Calculated properties

Calculations on the reaction Ir(C2H4)2(Cp)* → Ir(C2H4)(Cp)* + C2H4* on Ir(111) precovered with 5.0 O per nm² (1.61 nm² cell) with r2SCAN+rVV10//rev-vdW-DF2 (remark: the same calculation in rev-vdW-DF2 missed its lab check on clean surfaces' barriers) yield an E_a from the adsorbed reactant of 1.43 eV.
Calculations on the reaction hfac* → CF3C(O)CC(CF3)O* + H* on Rh(100) (hfac: hexafluoroacetylacetonate) with RPBE//rev-vdW-DF2 yield an E_a from the adsorbed reactant of 0.66 eV.
With optB88-vdW//rev-vdW-DF2, we obtain for the reaction Al(CH3)3* → Al(CH3)2* + CH3* on Mo(321) precovered with 5.4 Al per nm² (1.11 nm² cell) (remark: the same calculation in rev-vdW-DF2 missed its lab check on clean surfaces' barriers; an adsorbed state may be short-lived; it may split as it lands; the barrier may be too low, as DFT didn't follow the whole path) an E_a from the adsorbed reactant of 0.04 eV.
With rev-vdW-DF2, we obtain for the reaction Ru(cymene)(chd)* → Ru(cyclo[C(CH(CH2)(CH3))CHCHC(CH3)CHCH])(chd)* + H* on Ru(10-15) (chd: 1,3-cyclohexadiene, cymene: p-cymene) (remark: this method missed its lab check; an adsorbate's ring lies on the surface, and has nearly left its metal) an E_a from the adsorbed reactant of 0.70 eV.